When those unreacted O-H bonds that were held in place (4 per cell) around the step O-HfI3* + H2S → O-HfI2(SH)* + HI (earlier: HfI4 binds at O-H and loses I as HI) on α-cristobalite SiO₂(101) with a single-silanol density of 4.9 nm⁻² (cell area 1.6 nm²) is calculated with finite-field PBEsol (remark: not checked against measurements; the product may have lower forms; each bond is taken as a local mode), the summed infrared intensity of their stretches (after the step, field normal to the surface) is 242 km/mol.

We ran finite-field PBEsol on those unreacted Si-H bonds that were held in place (8 per cell) around the step Ge2H6(g) → GeH3* + GeH3* (at two bonded surface atoms (bare Ge and bare Ge)) on otherwise H-covered Si(110) (1.3 nm² cell) (remark: not checked against measurements; each bond is taken as a local mode) and found that its summed infrared intensity of their stretches (before the step, field normal to the surface) is 57 km/mol.